Calculations on a neutral La interstitial in Ca2LaAl9 (space group C2/m) (36-atom cell) with GAM yield a density of states within about 0.4 eV of the Fermi energy of 0.477 states/eV per atom.
With r2SCAN+rVV10, we obtain for the neutral Ni vacancy in LaPtNi2 (space group C2/m, monoclinic) (36-atom supercell) a density of states within about 0.4 eV of the Fermi energy of 0.794 states/eV per atom.
Calculations on PtPd3Ni4 (space group I4/mmm, tetragonal) with HSE06 yield a density of states within about 0.4 eV of the Fermi energy of 0.395 states/eV per atom, a near-EF spin polarization of -49.84 % and a maximum site-projected spin moment of 1.246 Bohr magnetons.
Calculations on the neutral Si vacancy (4-fold site) in Ca2Cu4GaSi3 (space group P-4m2, tetragonal) (30-atom supercell) with r2SCAN yield a density of states within about 0.4 eV of the Fermi energy of 0.405 states/eV per atom.
With r2SCAN, we obtain for a neutral Sb-on-Pd antisite defect in Pd2Sn4Sb (space group R-3m, rhombohedral) (28-atom supercell) a density of states within about 0.4 eV of the Fermi energy of 0.402 states/eV per atom.
With r2SCAN-L, we obtain for the neutral Ru vacancy (8-fold site) in Ru2RhNi2Al5 (space group P4mm, tetragonal) (40-atom supercell) a density of states within about 0.4 eV of the Fermi energy of 0.406 states/eV per atom.
Calculations on a neutral Zr-on-Bi antisite defect in Hf3Zr3AlBi2 (space group P-62m, hexagonal) (27-atom supercell) with HSE12s yield a density of states within about 0.4 eV of the Fermi energy of 0.482 states/eV per atom.
With r2SCAN+SOC, we obtain for In3GaN2As2 (space group Cmm2, orthorhombic) a density of states within about 0.4 eV of the Fermi energy of 0.125 states/eV per atom.
With r2SCAN+SOC, we obtain for a B-on-C substitution (site 2 of 5) in Zr2Ta2MoC5 (space group Imm2, orthorhombic) (sublattice concentration 1/15) a density of states within about 0.4 eV of the Fermi energy of 0.306 states/eV per atom.
With r2SCAN, we obtain for the neutral Al vacancy (next to 4 Ag and 8 Al) in AgAl (space group C2/m, monoclinic) (24-atom supercell) a density of states within about 0.4 eV of the Fermi energy of 0.288 states/eV per atom.
With r2SCAN+rVV10, we obtain for neutral B at an interstitial site in SrPtAl2 (space group R-3m, rhombohedral) (32-atom supercell) a density of states within about 0.4 eV of the Fermi energy of 0.412 states/eV per atom.
With PBEsol, we obtain for IrRh5Pt2Al8 (space group Fmmm, orthorhombic) a density of states within about 0.4 eV of the Fermi energy of 0.293 states/eV per atom, a largest normal-mode wavenumber at the simulation cell's Brillouin-zone center of 344.4 cm-1 and a mixing enthalpy with respect to Pmmm Rh3PtAl4 and Pmmm Ir3PtAl4 of -2.516 meV atom⁻¹.
With HISS, we obtain for an Al-on-Ge substitution in Y2AgGe2 (space group P4/mbm, tetragonal) (sublattice concentration 1/12) a density of states within about 0.4 eV of the Fermi energy of 0.361 states/eV per atom.
With PBEsol, we obtain for W substituting for Ta (site 2 of 2) in Ta4VMoC4 (space group P-1) (1 in 12) a density of states within about 0.4 eV of the Fermi energy of 0.549 states/eV per atom.
Calculations on the neutral Zr vacancy in ZrTa3Nb4 (space group P4/mmm, tetragonal) (32-atom supercell) with rev-vdW-DF2 yield a density of states within about 0.4 eV of the Fermi energy of 1.275 states/eV per atom.
With LDA (VWN), we obtain for MgIn3Ga2O8 (space group Imm2, orthorhombic) a density of states within about 0.4 eV of the Fermi energy of 0.094 states/eV per atom.
With LDA, we obtain for a neutral Si-on-Cu antisite defect in TiCuGeSi (space group P4/nmm, tetragonal) (32-atom supercell) a density of states within about 0.4 eV of the Fermi energy of 0.311 states/eV per atom.
With PBEsol, we obtain for neutral N at an interstitial site in rock-salt hafnium carbide (54-atom supercell) a density of states within about 0.4 eV of the Fermi energy of 0.179 states/eV per atom.
Calculations on a neutral Zn vacancy in Ti5ZnAl4 (space group P4/mmm) (40-atom cell) with r2SCAN yield a density of states within about 0.4 eV of the Fermi energy of 0.855 states/eV per atom.
Calculations on Ga substituting for Au in AuAg3 (space group Pnma) (1 in 8) with HSE06 yield a density of states within about 0.4 eV of the Fermi energy of 0.235 states/eV per atom.
With PBEsol, we obtain for the neutral Nb vacancy in Ti4NbN4 (space group I4/m, tetragonal) (36-atom supercell) a density of states within about 0.4 eV of the Fermi energy of 0.401 states/eV per atom.
With HSE12, we obtain for Y3Si4 (space group Cmcm, orthorhombic) a density of states within about 0.4 eV of the Fermi energy of 0.250 states/eV per atom.
With r2SCAN, we obtain for a Pb-on-Ga substitution in CrPt6Ga (space group P4/mmm, tetragonal) (sublattice concentration 1/4) a density of states within about 0.4 eV of the Fermi energy of 0.897 states/eV per atom, a near-EF spin polarization of 40.06 %, a total spin moment ms of the cell of 12.24 Bohr magnetons and a maximum site-projected spin moment of 3.252 Bohr magnetons.
With HSE06, we obtain for Mn2Fe5 (space group P-1) a density of states within about 0.4 eV of the Fermi energy of 0.406 states/eV per atom, a near-EF spin polarization of -48.98 % and a maximum site-projected spin moment of 3.885 Bohr magnetons.